| compound | case | theory | remark | result |
|---|---|---|---|---|
| bare Mo(110) slab | reaction PhPO3H2 → C6H6O3P* + H* (by O-H scission; PhPO3H2 = phenylphosphonic acid), cell footprint 1.12 nm² | optB88-vdW//r²SCAN+rVV10 | r2SCAN+rVV10 missed its lab check on barriers | activation barrier (from the adsorbed state) 0.10 eV; transition-state energy (relative to the separated reactants) -3.46 eV |
| H-terminated Ge(110) (one H per surface Ge atom) | etch step (*Ge)(*GeH)GeF2 + HF(g) + H2O(g) → (*Ge)GeF3 + *GeH2 + H2O(g) (HF breaking the Ge-Ge chain bond, with H2O as the proton's relay; once the site has reacted with 1 HF), computational cell spanning 1.36 nm² in the surface plane | r²SCAN+rVV10 | this method missed its lab check on barriers | activation barrier (from the adsorbed state) 1.58 eV; transition-state energy (relative to the separated reactants) 0.60 eV; reverse barrier (from the adsorbed products) 0.86 eV |
| bare Si(100), with buckled dimers (p(2×2)) | reaction Si3H8 → SiH2(SiH3)* + SiH3*, 1.18 nm² cell | r²SCAN+rVV10 | this method missed its lab check on barriers; a higher saddle may lie on the way; a lower path may exist; an unconfirmed saddle | activation barrier (from the adsorbed state) 0.64 eV; transition-state energy (relative to the separated reactants) -0.13 eV |
| amorphous Si2N2O | reaction Si-O + H2O → Si-OH + H-O of one molecule with one Si-O bond, at the bond with the lowest transition state found | PBE0-D3(BJ) on r²SCAN+rVV10 geometries | barely checked against measurements; a learned potential made the glass; probably about 0.2 eV too low, to judge by coupled cluster on molecules; the attacked bond doesn't fully break | activation barrier (from the molecule's lowest state beside the bond) 0.54 eV |
| Cu(111) with 4.6 F/nm² on the terrace | etch step *CuF + *F → CuF2(g) (the Cu is an adatom, and takes F from the terrace), simulation cell with a 0.88 nm² cross-section parallel to the surface | RPBE//r²SCAN+rVV10 | not checked against measurements | activation barrier (from the start of the path) 0.12 eV; reverse barrier (from the adsorbed products) 0.68 eV |
| Cl-covered Si(001)-2×1, strained by +1.5% in its plane | reaction Sn (second layer) + Si (top layer) → Sn (top layer) + Si (second layer) (direct exchange between the top two layers; the two bonded atoms swap places directly, with no adatom or vacancy to help), 2.44 nm² cell | RPBE//r²SCAN+rVV10 | not checked against measurements | activation barrier 3.06 eV; reverse barrier 3.08 eV |
| otherwise hydrogen-covered Ge₀.₈₇₅Sn₀.₁₂₅(001)-(2×1) surface, epitaxially strained to the Ge lattice parameter (−1.9%) | reaction Cl* + H* → HCl(g) (recombinative desorption) at neighbouring atoms of two dimers in one row (Ge-Cl and Ge-H), cell cross-section 2.56 nm² parallel to the surface | rev-vdW-DF2//r²SCAN+rVV10 | r2SCAN+rVV10 missed its lab check on barriers; one random arrangement of the alloy; the saddle may be that of another motion | activation barrier 1.65 eV; reverse barrier (from the adsorbed products) 0.02 eV; overall barrier (largest rise from any state to a later one, desorption included) 1.72 eV |
| clean NiAl(110) | reaction Hf(NMe2)4 → Hf(NMe2)3* + NMe2* (Hf(NMe2)4 = tetrakis(dimethylamido)hafnium), cell footprint 0.92 nm² | r²SCAN+rVV10 | this method missed its lab check on barriers; crowded by its periodic images; the saddle may be that of another motion | activation barrier (from the adsorbed state) 0.68 eV; transition-state energy (relative to the separated reactants) -1.76 eV |
| clean IrO₂(110) | etch step NF3(g) → F (on 1 Ir) + NF2 (on 1 Ir) (NF3 breaking its N-F bond), simulation cell with a 1.20 nm² cross-section parallel to the surface | r²SCAN+rVV10 | not checked against measurements; no saddle was found; the barrier from the intact adsorbed state is unknown | activation barrier (from the start of the path) 0.00 eV |
| clean TiN(100) | reaction [C2H3O2]* + MoO2Cl2 → Cl* + [C2H3O2]MoO2Cl* at a full inhibitor layer of acetic acid (bound by AcOH → C2H3O2* + ½ H2; 5.6 per nm²), cell footprint 1.78 nm² | rev-vdW-DF2//r²SCAN+rVV10 | not checked against measurements; from a constrained structure, not a true saddle; the adsorbed precursor is ionized, so this holds only at about one per cell | activation barrier (from the adsorbed state) 1.16 eV |
| unmodified anatase TiO₂(101) | etch step HCl(g) → Cl (on 1 Ti) + H (on 1 O) (HCl splitting its H-Cl bond, starting over Ti and O), simulation cell with a 1.16 nm² cross-section parallel to the surface | HSE06-D3(BJ)//r²SCAN+rVV10 | not checked against measurements | activation barrier (from the adsorbed state) 0.05 eV; transition-state energy (relative to the separated reactants) -0.52 eV; reverse barrier 0.56 eV |
| α-cristobalite SiO₂(101) with a surface Si-H density of 4.9 nm⁻² | reaction Si-H* + SiMe3(NMe2) → Si-SiMe3* + HNMe2 (SiMe3(NMe2) = (dimethylamino)trimethylsilane), cell footprint 1.63 nm² | rev-vdW-DF2//r²SCAN+rVV10 | r2SCAN+rVV10 missed its lab check on barriers | activation barrier (from the adsorbed state) 1.75 eV; transition-state energy (relative to the separated reactants) 1.37 eV |